DFT results

We ran DFT-PBEsol on Al5CuIrMo (P3m1, no. 156) and found that its calculated electronic band gap is 0.00 eV. When W3V2O12 (Pbcn, no. 60) is calculated with HLE17, the calculated electronic band gap is 0.93 eV. When NbCrP (P-62m) is calculated with hybrid DFT (HSE06), the calculated electronic band gap is 0.00 eV. We ran hybrid DFT (HSE06) on Ga2InSc2N5 (C2/m, no. 12) and found that its calculated electronic band gap is 3.32 eV. We ran DFT-PBEsol on GaZr2Se4 (P2/m, no. 10) and found that its calculated electronic band gap is 0.00 eV. We ran HSEsol on B4NP2As (Pmm2, no. 25) and found that its calculated electronic band gap is 0.19 eV. When AlTaO4 (P21/c) is calculated with hybrid DFT (HSE06), the calculated electronic band gap is 5.18 eV. We ran hybrid DFT (HSE06) on PdNiPt8La2 (P6/mmm, no. 191) and found that its calculated electronic band gap is 0.00 eV. When C14H12N2S4 (P-1) (at 8 GPa) is calculated with HSE06+D3(BJ), the calculated electronic band gap is 1.26 eV. We ran TM on CoAg2I4 (P-42m, no. 111) (parallel (FM) spin order) and found that its calculated electronic band gap is 1.10 eV. When Ni2AuAl5 (P2) is calculated with PBEsol+DMFT, the calculated electronic band gap is 0.00 eV. When Ga6AsSb5 (Pmm2, no. 25) is calculated with DFT (r2SCAN), the calculated electronic band gap is 0.25 eV. We ran GW (G0W0 from PBEsol) on BaLaNSe (Pca21) and found that its calculated electronic band gap is 1.69 eV. When Nb2PdTe6 (C2/m, no. 12) (-3% axial strain in the [010] direction) is calculated with r²SCAN+rVV10, the calculated electronic band gap is 0.00 eV. We ran DFT-PBEsol on In3PtRh2Y3 (P-62m, no. 189) and found that its calculated electronic band gap is 0.00 eV. When PbAgY (P63/mmc, no. 194) is calculated with r²SCAN+rVV10, the calculated electronic band gap is 0.00 eV.